Computed values

AuSnBi [R$\bar{3}$m]
functional: HSE06+D3(BJ)
density of states within about 0.2 eV of the Fermi level: 0.356 states/eV per atom

Ni7Pd2 [P-31m]
functional: EAM (force field)
remark: without LO-TO splitting
highest zone-center phonon: 269 cm⁻¹

ordered SnS$_{0.5}$Se$_{1.5}$ [C2/m], C2/m site ordering, fraction of unlike pairs = 39%
functional: r2SCAN+D3(BJ)-ATM
energy relative to the Cm order with 50% unlike pairs: -1.000 meV/atom

Pd3FePt4 [P4/mmm]
functional: PBEsol
elastic constant C13: 196.6 GPa
elastic constant C33: 308.7 GPa
elastic constant C44: 89.41 GPa
largest spin moment on one atom: 2.971 μB
Poisson's ratio (Hill average): 0.355
longitudinal speed of sound in a polycrystal: 4.548 km/s

Nb2VS2Se4 [P3m1]
functional: rev-vdW-DF2+SOC
density of states within about 0.2 eV of the Fermi level: 0.826 states/eV per atom
largest spin moment on one atom: 0.709 μB
largest orbital moment on one atom, in size: 0.015 μB

K$_{4}$NiPdSe$_{4}$ [C2/m]
functional: PBEsol
remark: doubtful
hole mass (harmonic mean over directions): 2.595 m_e

C$_{3}$H$_{6}$N$_{8}$ [P$\bar{1}$], P = 0.5 GPa
functional: rVV10
remark: doubtful
electron effective mass: 4.11 electron masses

Mo$_{4}$CuGeC$_{2}$ [P$\bar{6}$m2]
functional: MACE-MPA-0 (machine-learned potential)
volume: 12.9 Å³ per atom

Y$_{4}$SnTe$_{4}$ [C2/m], (100) in-plane biaxial strain of +0.75%
functional: r2SCAN
density of states within about 0.2 eV of the Fermi level: 0.056 states/eV per atom
energy relative to the unstrained cell: 0.787 meV/atom
mean in-plane stress, positive in tension: 0.544 GPa

Ta$_{3}$W$_{2}$Ru$_{3}$ [Imm2]
functional: PET-OMat-S (machine-learned potential)
bulk modulus: 246 GPa

Ni3Pt4Cu [P4/mmm]
functional: PBEsol
bulk modulus: 245 GPa

C$_{26}$H$_{10}$N$_{4}$Se$_{4}$ [P$\bar{1}$]
functional: HSE06+D3(BJ)
theoretical band gap: 0.79 eV

C$_{7}$H$_{8}$Se [P2$_{1}$], P = 0.5 GPa
functional: r2SCAN+D3(BJ)
remark: without LO-TO splitting
highest zone-center phonon: 3205 cm⁻¹

CrBi$_{4}$Te$_{7}$ [C2/m]
functional: r2SCAN
volume: 34.2 Å³ per atom

W2VSnS8 [Imm2]
functional: r2SCAN+D3(BJ)
density of states within about 0.4 eV of the Fermi level: 0.206 states/eV per atom
spin polarisation near the Fermi level: 34.47 %
largest spin moment on one atom: 1.239 μB

L12 PtNi$_{3}$ [Pm$\bar{3}$m], +2% biaxial strain in (111), no Poisson relaxation
functional: WC
density of states within about 0.2 eV of the Fermi level: 1.644 states/eV per atom
mean Fermi velocity: 2.500 10⁵ m/s
spin polarisation near the Fermi level: -65.49 %
largest spin moment on one atom: 0.741 μB
magnetocrystalline anisotropy (positive for an easy axis): 0.086 meV/atom
magnetocrystalline anisotropy per volume (positive for an easy axis): 1.139 MJ/m³